Calculated properties

* the Σ7 (21-30)[0001] symmetric tilt grain boundary in hcp Hf: RPBE (remark: the same calculation in r2SCAN missed its lab check; may depend on the cell's size) grain boundary energy 0.687 J/m²
* 4H-SiC, (V_Si–V_Si) defect complex, on hexagonal and quasi-cubic Si lattice sites, respectively, total spin moment 6 μB in the -2 charge state and 5 μB in the -3 charge state, a metastable rather than ground state in the -2 and -3 charge states: HISS (remark: the same atoms are lower as another defect; the pair isn't bound at some charges; such values missed their lab check) vertical emission energy if radiative (electron capture at charge -2) 0.26 eV, vertical photoionization energy (electron release from charge -3) 1.07 eV, vertical emission energy if radiative (hole capture at charge -3) 2.61 eV, vertical photoionization energy (hole release from charge -2) 3.42 eV
* the reaction Ru(cymene)(tmm)(g) + 9 H2(g) + 3 NH3(g) → Ru(s) + 3 HCN(g) + 11 CH4(g), cymene: p-cymene, tmm: trimethylenemethane: optB88-vdW//rev-vdW-DF2 (remark: this method missed its lab check, putting depositions too far uphill) electronic reaction energy -5.02 eV, reaction free energy with each gas at 1 bar (200 °C) -5.79 eV, reaction free energy with each gas at 1 bar (300 °C) -6.12 eV, reaction free energy with each gas at 1 bar (400 °C) -6.42 eV
* H-elimination step cyclo[C(CH₂CH₃)(SiH₃)CHCHCHCH]* → cyclo[C(CH₂CH₃)(SiH₂)CHCHCHCH]* + H* on a NiSi(111) slab with Ni/Si termination: rev-vdW-DF2 (remark: not checked against measurements) reaction energy (each species adsorbed separately) -0.89 eV
* the aqueous cleavage of the Y-O bond of Y(OH)2(H2O)-OSi(OH)3 (a cluster model of a silicate of Y) by F⁻, 3 further explicit waters, etchant at 1 mol/L, a path on which the metal first binds the new group: ωB97M-V/SMD//B3LYP-D4 (remark: this method missed its lab check; the change with temperature is unreliable; rough, as its top isn't a saddle; the metal has fewer neighbors than in many solids, so may react far more easily than its film; the metal may hold too few waters; ωB97M-V's barriers on metals are below measured ones; forms with a further bridge, which can be much lower, were left out) Gibbs energy barrier at 80 °C (largest rise from the reactants or any minimum reached first) 42.5 kJ/mol, log10 of the Eyring rate per bond in s⁻¹ (80 °C, 1 mol/L of etchant) 6.6
* a-InGaZnO₄ obtained at a quenching rate of 3 K ps⁻¹, O atom (neighbours Ga at 1.82 Å (which has 4 O), Zn at 1.98 Å (5 O), Zn at 2.03 Å (4 O), In at 2.24 Å (6 O); 2.3 Å from the defect) at an O vacancy (charge +2; the missing O was bonded to 2 Ga and 2 Zn; nearest metals Ga at 2.1 Å, Zn at 2.2 Å, Zn at 2.3 Å, Ga at 2.3 Å and In at 3.4 Å): HSE06 ΔSCF on r2SCAN geometries (remark: not checked against measurements; a learned potential made the glass; without the cell's charged background, about 0.2 eV higher per unit of positive charge) core-level O 1s binding-energy shift (relative to its element's mean in the defect-free film) 0.02 eV
* cubic In₂O₃, (Ga_In–Oᵢ) defect complex, q = +2, 6-fold coordinated In site, host In–O bond lengths 2.13–2.23 Å: r²SCAN Bader charge of In (mean over 2 atoms 3.4 Å from the defect's centre) 1.93 e, Bader charge of In (mean over 2 atoms 3.5 Å from the defect's centre) 1.94 e, Bader charge of In (mean over 3 atoms 3.7 Å from the defect's centre) 1.94 e, Bader charge of In (one atom 3.8 Å from the defect's centre) 1.93 e, Bader charge of O (one atom 4.0 Å from the defect's centre) -1.28 e, Bader charge of O (mean over 2 atoms 4.2 Å from the defect's centre) -1.28 e
* breaking of the silicon–germanium bond of Si(GeH₃)(OH)₂-GeH₃, a cluster mimicking SiGe, by the F⁻ anion with the NH₄⁺ cation in water, 3 more waters included explicitly, 1 mol dm⁻³ etchant with its components already associated, proceeds associatively: ωB97M-V/SMD//B3LYP-D4 (remark: this method missed its lab check; the change with temperature is unreliable; ωB97M-V's barriers for Ge and SiGe are far above those from measured etch rates) Gibbs energy barrier at 80 °C (largest rise from the reactants or any minimum reached first) 46.0 kJ/mol, log10 of the Eyring rate per bond in s⁻¹ (80 °C, 1 mol/L of preassociated etchant) 6.1
* gas-phase reaction CH3CH2CH2CH2CH3 → CH3CH2CH2CH2 + CH3: CCSD(T)//PBE0-D3(BJ) (remark: not checked against measurements) reaction enthalpy at 298 K 370.4 kJ/mol
* Me2S2 adsorbed on bare Cu(111), intact molecule, surface coverage 1.14 nm^-2: vdW-DF2 (remark: the same calculation in r2SCAN+rVV10 missed its lab check; at best metastable, as a reacted form is lower in r2SCAN+rVV10) adsorption energy (negative if bound) -0.56 eV
* amorphous multicomponent oxide with In, Ga and Zn cations in a mole ratio of 1:4:1, Ga atom (neighbours O at 1.91, 1.94, 1.99, 2.00, 2.01 and 2.33 Å; nearest metal Ga at 2.82 Å), quenched structure 1, no defects: HSE06 ΔSCF on r2SCAN geometries (remark: not checked against measurements; a learned potential made the glass) core-level Ga 2p binding-energy shift (relative to its element's mean in the defect-free film) -0.27 eV
* (101) surface of α-cristobalite SiO₂ with a single-silanol density of 4.9 nm⁻², Hf atom (in Cl3HfOZn; bonded to O and 3 Cl) of the adsorbed product of the step Zn-O-H* + HfCl4 → Zn-O-HfCl3* + HCl (earlier: ZnMe2 binds at O-H and loses Me as CH4, then H2O replaces the grafted group's Me with OH, releasing CH4), at a coverage of 0.61/nm²: r2SCAN ΔSCF on r2SCAN+rVV10 geometries (remark: its lab check passed, but had no case like this; its calibration, in a metal, may not carry over; the product may have lower forms; less sure for a transition metal in a compound) core-level Hf 4f7/2 binding energy (from the vacuum level of the adsorbate-free surface, calibrated to one measured line) 22.80 eV
* gaseous CS, name: carbon monosulfide: ωB97M-V//ωB97X-D3(BJ) ground-state spin multiplicity 1
* polar orthorhombic (Pca21) Hf0.5Zr0.5O2 with Ti on 6.25% of the cation sites, (111) film at +1% biaxial strain, one quasi-random Hf15Zr15Ti2O64 cell, uniform polarization reversal with the polar and spacer layers swapping roles: r²SCAN (remark: the same calculation in r2SCAN+rVV10 missed its lab check; another path to the same state is lower; real films switch at far lower fields) intrinsic coercive field from the path's steepest slope (forward) 8.4 MV/cm, intrinsic coercive field from the path's steepest slope (backward) 8.6 MV/cm
* the aqueous cleavage of the Si-O bond of Si(OH)3-OGe(OH)3 (a cluster model of SiGe's oxide) by HF, 3 further explicit waters, etchant at 1 mol/L, associative path: LC-ωPBE-D3(BJ)/SMD//B3LYP-D4 (remark: this method missed its lab check) Gibbs energy of the reactant complex relative to the separated reactants (25 °C) 14.2 kJ/mol, Gibbs energy of the first transition state relative to the separated reactants (Si-F forms and H transfer, 25 °C) 51.2 kJ/mol, Gibbs energy of the first intermediate relative to the separated reactants (adduct, 25 °C) 30.8 kJ/mol, Gibbs energy of the second transition state relative to the separated reactants (H transfer, 25 °C) 30.2 kJ/mol, Gibbs energy of the second intermediate relative to the separated reactants (adduct, 25 °C) 27.7 kJ/mol, Gibbs energy of the third transition state relative to the separated reactants (Si-O breaks, 25 °C) 32.6 kJ/mol
* LaF₃ (bulk) [P-3c1], etch reaction LaF3(s) + 2 Hacac(g) → LaF(acac)2(g) + 2 HF(g): HSE06-D3(BJ)//r2SCAN+rVV10 (remark: only r2SCAN+rVV10 has a lab check's verdict) overall reaction energy per atom removed 3.66 eV
* Si(110):H (1 H per top Si), etch step (*Si)SiF3 + H2O(g) → *SiH + SiF3(OH)(g) (H2O breaking the last Si-Si back bond; once the site has reacted with 2 HF), supercell cross-section 1.25 nm²: RPBE//r2SCAN+rVV10 (remark: r2SCAN+rVV10 missed its lab check on barriers; may include the relief of strain in an etched pit) reverse barrier (from the adsorbed products) 3.99 eV
* Hf₂Si₂O₅N₂ glass, reaction Si-N + H2O → Si-OH + H-N of one molecule with one Si-N bond, one representative bond, length 1.69 Å, reacting Si center with 2 O and 2 N neighbors, departing N with 3 Si at 120° and 151° relative to the bond: r2SCAN+rVV10 (remark: barely checked against measurements; a learned potential made the glass; other bonds change too; probably about 0.2 eV too low, to judge by coupled cluster on molecules; the search is unsure in glasses with a metal; includes the molecule's move from another atom, where it may react more easily; the attacked bond doesn't fully break) activation barrier (from the molecule's lowest state beside the bond) 3.02 eV
* TiRuGe [Ima2], r2SCAN structure, axes c < a < b: PBEsol + Boltzmann transport with a constant mean free path (remark: the same calculation in r2SCAN missed its lab check; so anisotropic that a polycrystal's value can lie far from the mean) apparent carrier density from the size of the mean Hall coefficient at 295 K 3.18 ×10²² cm⁻³, Hall mobility at 295 K per nm of mean free path 0.477 cm²/(V s)
* reaction Ni(NO)* → Ni* + NO* on Ni-terminated δ-Ni2Si(100) (axes b < a < c): RPBE//rev-vdW-DF2 (remark: this method puts whole depositions too far uphill) reaction energy (each species adsorbed separately) 0.08 eV
* neutral H atom interacting with a neutral Nb atom in vacuum, lowest-lying electronic state obtained: scalar-relativistic r2SCAN energy of the next electron configuration found above the lowest (1 Å apart) 0.69 eV, energy of the next electron configuration found above the lowest (1.1 Å apart) 0.56 eV, energy of the next electron configuration found above the lowest (1.2 Å apart) 0.44 eV, energy of the next electron configuration found above the lowest (1.3 Å apart) 0.35 eV, energy of the next electron configuration found above the lowest (1.4 Å apart) 0.27 eV
* CH3O adsorbed on Si-terminated tetragonal MoSi2(112): r2SCAN+rVV10//rev-vdW-DF2 (remark: the same calculation in rev-vdW-DF2 missed its lab check) formation energy (against CH4(g), H2O(g) and H2(g)) -0.34 eV
* an isolated pair of neutral Cl and Ni atoms, lowest electronic state found, classical scattering by the repulsive part of the potential, by centre-of-mass energy: scalar-relativistic r2SCAN (remark: not checked against measurements) momentum-transfer cross section (at 100 eV) 2.91 Å², momentum-transfer cross section (at 300 eV) 1.77 Å², momentum-transfer cross section (at 1000 eV) 0.946 Å², momentum-transfer cross section (at 3000 eV) 0.449 Å²
* near-interface oxygen vacancy in a-Al₂O₃/a-In₃GaZn₂O₈, 1.4 Å into the amorphous Al2O3 from interface 2, total charge 0, reaction: the O vacancy + H2 → 2 H on its cations: RPBE + transition-state theory with a kT/h prefactor (remark: one path at one site in one model; not checked against measurements) log10 of the zero-point-corrected reverse rate per second (at 125 °C) -11.9, log10 of the zero-point-corrected reverse rate per second (at 400 °C) -1.5
* (111) slab in vacuum with 5 cation layers cleaved from bulk cubic ZrO₂ (space group P4̄3m), at -1.5% biaxial strain, bare, held to its symmetry: r2SCAN+rVV10 (remark: not checked against measurements; keeps its phase only while its symmetry is held; the k-mesh can miss a band edge) ionisation energy (polarization's positive face) 7.18 eV, ionisation energy (polarization's negative face) 7.25 eV, electron affinity (polarization's positive face) 2.96 eV, electron affinity (polarization's negative face) 3.03 eV, calculated band gap (counting any surface states) 4.2 eV
* Si2N2O [Cmc21], vacancy of O next to a vacancy of Si, charge -1, spin 1/2, about C1 symmetry, nucleus: N with 2 Si at 1.69 Å, with the most spin: DD-PBE0 on HSE06 geometries isotropic ¹⁴N hyperfine coupling a 51.9 MHz, axial ¹⁴N hyperfine coupling b (A∥ = a + 2b) 37.5 MHz, quadrupole coupling eQVzz/h of ¹⁴N 5.27 MHz, net spin on the atom (in its Voronoi cell) 0.807 electrons
* HF-assisted B–F bond hydrolysis in aqueous [B(OH)F₂-F]⁻, dissociative reaction path, 1 M etchant, 3 added explicit waters: LC-ωPBE-D3(BJ)/SMD//B3LYP-D4 (remark: this method missed its lab check; rough, as its top isn't a saddle) Gibbs energy barrier at 25 °C (largest rise from the reactants or any minimum reached first) 91.4 kJ/mol, log10 of the Eyring rate per bond in s⁻¹ (25 °C, 1 mol/L of etchant) -3.2
* the reaction IrH(PF3)* → Ir(PF3)* + H* on Ir(111): optB88-vdW//rev-vdW-DF2 (remark: the same calculation in rev-vdW-DF2 missed its lab check) activation barrier from the adsorbed reactant 0.33 eV
* MoBr₂* on the Mo/N-terminated β-Mo₂N(001) surface: rev-vdW-DF2 net Bader charge on the adsorbate -0.55 e, work function change on adsorption (one adsorbate per 1.08 nm²) 0.14 eV, highest harmonic wavenumber of the adsorbate 260 cm-1
* wurtzite Ga₀.₇₅Sc₀.₂₅N containing 8.33 at.% lutetium relative to total cations, zero external stress, random alloy modelled by one Ga₃₂Sc₁₂Lu₄N₄₈ SQS: HSE (remark: not checked against measurements) longitudinal sound speed along c at open circuit 6.70 km/s
* amorphous Ga-Zn oxide (Ga:Zn = 1:2), Zn atom (bonded to 5 O; 3.57 Å from the defect) at interstitial H (charge +1; as a hydroxyl; nearest metals Zn at 2.3 Å, Zn at 2.4 Å, Ga at 2.5 Å, Zn at 2.5 Å and Zn at 2.6 Å): LAK on r2SCAN geometries (remark: such values missed their lab check; a learned potential made the glass; the sign means little, as η is near 1) quadrupole coupling C_Q of ⁶⁷Zn 12.0 MHz
* gaseous Mo(iPrCp)2, name: bis(isopropylcyclopentadienyl)molybdenum: PBE0-D3(BJ)//ωB97X-D3(BJ) vertical ionization energy 5.65 eV, adiabatic ionization energy 5.55 eV